Computed values

crystal & system & theory & remark & result \\
\hline
wet-etch reaction in which aqueous OH⁻ breaks the Si-Si bond of silicon modeled as a Si(SiH$_{3}$)$_{3}$-SiH$_{3}$ cluster & 3 additional explicit H₂O, etchant at 1 mol L⁻¹, associative reaction path & ωB97M-V/C-PCM//B3LYP-D4 & this method missed its lab check & Gibbs energy barrier at 25 °C (largest rise from the reactants or any minimum reached first) 51.6 kJ/mol; log10 of the Eyring rate per bond in s⁻¹ (25 °C, 1 mol/L of etchant) 3.8 \\
cleavage of the Si–N bond in the silicon nitride model cluster Si(NHSiH$_{3}$)(NH$_{2}$)$_{2}$-NH$_{2}$ by aqueous OH⁻ in the presence of N(CH$_{3}$)$_{4}$⁺ & 3 additional explicit water molecules, 1 M preassociated etchant, associative pathway & r²SCAN-D4/SMD//B3LYP-D4 & this method missed its lab check; ωB97M-V's Si-N barriers are far below those from measured etch rates & Gibbs energy barrier at 25 °C (largest rise from the reactants or any minimum reached first) 66.9 kJ/mol; log10 of the Eyring rate per bond in s⁻¹ (25 °C, 1 mol/L of preassociated etchant) 1.1 \\
Ti–O bond cleavage in Ti(OH)$_{3}$-OTi(OH)$_{3}$ (a cluster model of TiO$_{2}$) by F⁻ in aqueous solution & 2 additional explicit water molecules, 1 M etchant, pathway in which the metal first binds the incoming group & r²SCAN-D4/SMD//B3LYP-D4 & this method missed its lab check; the metal has fewer neighbors than in many solids, so may react far more easily than its film; the metal may hold too few waters; ωB97M-V's barriers on metals are below measured ones; forms with a further bridge, which can be much lower, were left out & Gibbs energy barrier at 25 °C (largest rise from the reactants or any minimum reached first) 37.1 kJ/mol; log10 of the Eyring rate per bond in s⁻¹ (25 °C, 1 mol/L of etchant) 6.3 \\
Ge-Ge bond-breaking attack of HF$_{2}$⁻(aq) on the Ge(OH)$_{2}$F-GeH$_{3}$ cluster model of germanium & 1 M etchant, 3 more waters treated explicitly, associative channel, distinct from the lowest-lying path found & ωB97M-V/C-PCM//B3LYP-D4 & this method missed its lab check; the vibrations don't confirm a saddle; ωB97M-V's barriers for Ge and SiGe are far above those from measured etch rates & Gibbs energy barrier at 25 °C (largest rise from the reactants or any minimum reached first) 132.8 kJ/mol \\